Calculated properties

compound & symmetry & method & hole effective mass including the polaron correction [m_e] \\
\hline
CuAlTeS & I212121 & DFT (r2SCAN) & 0.69 \\
Bi$_2$O$_2$Se & C2/c & r2SCAN+rVV10 and r2SCAN & 1.9 \\
AlGaCu$_2$Se$_4$ & I$\bar{4}$ & DFT (r2SCAN) & 0.69 \\
Bi$_2$Ba$_3$TeO$_9$ & P$\bar{3}$c1 & DFT (r2SCAN) & 3.1 \\